| Crystal | Space group | Case | Functional | Result |
|---|---|---|---|---|
| zinc-blende InP | F-43m, cubic | Be$_{In}$, charge -1, Td symmetry, local vibrational mode: the 2nd highest of 2, 3-fold degenerate, in a phonon gap | r²SCAN | mode KE fraction on one P at 2.28 Å from defect Be (max. of 4 values) 0.16; kinetic energy fraction of the mode localized on the 2nd largest contributor of the 4 P neighbors at 2.28 Å from the defect Be 0.16; fraction of the mode's kinetic energy on a P atom 2.28 Å from the defect's Be atom (3rd largest fraction among 4 such atoms) 0.16; squared amplitude of the normalized mass-weighted eigenvector on a P atom 2.28 Å from the defect Be, 4th largest of 4 such values 0.15; fractional contribution of the defect's beryllium atom to the kinetic energy of the mode 0.13 |
| hexagonal GaN | - | Si$_{Ga}$–Mn$_{Ga}$, charge +1, Cs symmetry, local vibrational mode: the 5th highest of 8, mostly of atoms other than the defect's Si, in a phonon gap | r²SCAN | fractional contribution to the kinetic energy of the mode from one nitrogen atom located 1.75 Å from the defect silicon 0.53; fractional contribution to the kinetic energy of the mode from one nitrogen atom located 1.79 Å from the defect silicon 0.09; KE(N)/KE(mode) for N at 1.78 Å from defect Si (higher ratio of 2 such atoms) 0.08; mode kinetic energy fraction on N at 1.78 Å from the defect Si atom (lower value of 2 such neighbors) 0.06; fractional contribution of the defect's silicon atom to the kinetic energy of the mode 0.05; squared amplitude of the normalized mass-weighted eigenvector on a Mn atom close to the defect 0.03 |